First-principles data

When the reaction SiCl4(g) + H* → SiCl3* + HCl(g) (exchange with a surface group; the two bonds swap partners) at a surface Si atom on hydrogen-passivated silicon (001) surface with 2×1 periodicity (2.36 nm² cell) is calculated with RPBE//r²SCAN+rVV10 (remark: not checked against measurements), the adsorption energy before reaction (negative if bound) is 0.26 eV, the reaction energy (from the separated reactants to the separated products) is 0.82 eV, the reaction energy (from the separated reactants to the adsorbed products, before desorption) is 0.85 eV and the desorption energy of the gaseous product is -0.04 eV.
We ran HSE06-D3(BJ)//r²SCAN+rVV10 with a ωB97M-V cluster correction on the etch step (*O)3Si(NH2) + H2O(g) → (*O)3Si(OH) + NH3(g) (H2O replacing NH2) on α-cristobalite SiO2(101) with 4.9 NH2 per 100 Å² (1.63 nm² cell) (remark: not checked against measurements; the surface is metastable, as it has a lower form) and found that its adsorption energy before reaction (negative if bound) is -0.52 eV, its reaction energy (from the separated reactants to the separated products) is -0.33 eV and its reaction energy (from the separated reactants to the adsorbed products, before desorption) is -0.59 eV.
When the etch step *NH + HF(g) → F (held as an anion, near the surface but with no covalent bond to it) + *NH-H (HF splitting its H-F bond) on GaN(10-10) with coadsorbed NH2 (one on each surface Ga) and H (one on each surface N) (0.99 nm² cell) is calculated with r²SCAN+rVV10 (remark: not checked against measurements), the adsorption energy before reaction (negative if bound) is -0.66 eV.
When the ligand transfer F* + BI3 → I* + BFI2, which hands I to a top Al atom (originally bonded to 3 O and 3 F) on fluorinated α-Al2O3(0001) with 15.3×10¹⁴ F/cm² (1.37 nm² cell) is calculated with HSE06-D3(BJ)//r²SCAN+rVV10 (remark: not checked against measurements), the adsorption energy before reaction (negative if bound) is -0.64 eV and the reaction energy (from the separated reactants to the separated products, in the surface's lowest form found) is 0.88 eV.
We ran rev-vdW-DF2//r²SCAN+rVV10 on the ligand transfer F* + Al(NMe2)3 → NMe2* + AlF(NMe2)2, which hands NMe2 to a top La atom (originally bonded to 9 F) on LaF3(0001) (1.33 nm² cell) (remark: not checked against measurements) and found that its adsorption energy before reaction (negative if bound) is -1.79 eV, its reaction energy (from the separated reactants to the separated products) is 0.65 eV, its reaction energy (from the separated reactants to the adsorbed products, before desorption) is -0.12 eV and its desorption energy of the gaseous product is 0.77 eV.
We ran RPBE//r²SCAN+rVV10 on the etch step *W + *OH + HCl(g) → *W-Cl + H2O(g) (HCl turning OH into H2O; once the site has reacted with 1 HCl) on clean m-WO3(001) (1.08 nm² cell) (remark: not checked against measurements) and found that its adsorption energy before reaction (negative if bound) is 0.05 eV, its reaction energy (from the separated reactants to the separated products) is 1.79 eV and its reaction energy (from the separated reactants to the adsorbed products, before desorption) is 0.19 eV.
When the reaction Ga(C2H5)3(g) → Ga(C2H5)2* + C2H5* (dissociative adsorption; Ga(C2H5)2 goes to the As atom and C2H5 to the Ga atom) at two bonded surface atoms (bare Ga and bare As) on unpassivated clean GaAs(110) surface (1.35 nm² cell) is calculated with ωB97M-V//r²SCAN+rVV10 (remark: not checked against measurements), the adsorption energy before reaction (negative if bound) is -1.31 eV and the reaction energy (from the separated reactants to the product) is -1.66 eV.
When the etch step (*N)2(*NH)Si(NH2) + HI(g) → (*N)2(*NH)SiI + NH3(g) (HI replacing NH2) on β-Si3N4(0001) surface with 6.0 NH2 and 6.0 NH groups per nm² (1.50 nm² cell) is calculated with ωB97M-V//r²SCAN+rVV10 with a CCSD(T) cluster correction (remark: not checked against measurements; a proton is already shared or passed in the adsorbed state), the adsorption energy before reaction (negative if bound) is -1.07 eV.
We ran ωB97M-V//r²SCAN+rVV10 on the reaction S-H* + ZnEt2 → S-ZnEt* + C2H6 (first ligand exchange) on zinc-blende ZnS(110), with one H2S for each top Zn, a third of them split into SH and H (1.22 nm² cell) (remark: not checked against measurements; the reference surface relaxed to a lower form) and found that its adsorption energy before reaction (negative if bound) is -0.82 eV, its reaction energy (from the separated reactants to the separated products) is -2.29 eV, its reaction energy (from the separated reactants to the separated products, at the best site found) is -2.67 eV, its reaction energy (from the separated reactants to the adsorbed products, before desorption) is -2.59 eV and its desorption energy of the gaseous product is 0.30 eV.
We ran RPBE//r²SCAN+rVV10 on the etch step *GaBr + HBr(g) → *GaBr-Br + H (on 1 P), where Br is shared with Ga (HBr splitting its H-Br bond; once the site has reacted with 1 HBr) on GaP (110) surface, no adsorbates (1.25 nm² cell) (remark: not checked against measurements) and found that its adsorption energy before reaction (negative if bound) is -0.19 eV.
We ran RPBE//r²SCAN+rVV10 on the reaction NH3(g) → NH2* + H* (dissociative adsorption) at the two atoms of one dimer (bare Si and bare Si) on 3C-SiC(001)-2×1 with the rest of the surface covered by H (1.52 nm² cell) (remark: not checked against measurements) and found that its adsorption energy before reaction (negative if bound) is -1.09 eV and its reaction energy (from the separated reactants to the product) is -2.66 eV.
When the etch step (*Ge)2(*GeI)GeI + H2O(g) → (*Ge)2GeI(OH) + *GeHI (H2O breaking the Ge-Ge dimer bond) on Ge(100)(2×1)-I, one I atop each dimer atom (1.28 nm² cell) is calculated with RPBE//r²SCAN+rVV10 (remark: not checked against measurements), the adsorption energy before reaction (negative if bound) is 0.01 eV and the reaction energy (from the separated reactants to the product) is 1.91 eV.